HSE06 on r2SCAN geometries predicts that a Ga atom (with a share of the trapped electrons; neighbours O at 1.89, 1.92 and 1.94 Å; nearest metal Ga at 2.72 Å; 1.59 Å from the defect) at an O vacancy (charge 0; the missing O was bonded to 1 In and 2 Ga; nearest metals Ga at 1.6 Å, Ga at 1.7 Å, In at 2.2 Å, In at 3.3 Å and Ga at 3.5 Å) in amorphous In-Ga oxide (In:Ga = 1:2) (remark: such values missed their lab check; a learned potential made the glass) has a ⁷¹Ga C_Q of -19.7 MHz and a ηQ of 0.82.
LAK on r2SCAN geometries gives a Ga atom (bonded to 4 O; 3.61 Å from the defect) at an O vacancy holding two H (charge +2; as one H on metal and a hydroxyl; the missing O was bonded to 2 In and 2 Ga; nearest metals Ga at 1.8 Å, In at 2.0 Å, Ga at 2.4 Å, In at 2.6 Å and In at 3.7 Å) in melt-quenched amorphous InGaZnO4 (quench rate 270 K/ps) (remark: such values missed their lab check; a learned potential made the glass) a ⁷¹Ga C_Q of 18.2 MHz.
LAK on r2SCAN geometries predicts that a Ga atom (bonded to 5 O; to 6 O without the defect; 2.13 Å from the defect) at an O vacancy holding one H (charge +1; as H on metal; the missing O was bonded to 4 Ga; nearest metals Ga at 1.8 Å, Ga at 2.1 Å, Ga at 2.2 Å, Ga at 2.3 Å and Ga at 3.4 Å) in am-Ga2O3 (remark: such values missed their lab check; a learned potential made the glass) has a ⁷¹Ga C_Q of -19.9 MHz.
r2SCAN with semicore states predicts that a Ga atom (bonded to 5 O at 1.88 to 2.04 Å) (the lower in coupling of 2 such) in amorphous In-Ga oxide (In:Ga = 1:1) (defect-free, quenched sample 3) (remark: such values missed their lab check; a learned potential made the glass) has a ⁷¹Ga C_Q of 15.2 MHz.